Within r²SCAN-D4//PBE0-D3(BJ), the gas-phase reaction SbH2(OEt) → SbH + EtOH (remark: not checked against measurements; the products need a change of spin) is found to have a single-step barrier height in enthalpy at 298 K of 182.0 kJ mol⁻¹.

Within HSE06 + Boltzmann transport with a constant mean free path, the titanium arsenide TiAs [P63/mmc, no. 194] (r2SCAN structure) (remark: the same calculation in r2SCAN missed its lab check) is found to have an apparent carrier concentration from the magnitude of the mean Hall coefficient at 295 K of 2.28 ×10²² cm⁻³ and a 295 K Hall mobility per nm of MFP of 1.07 cm²/Vs.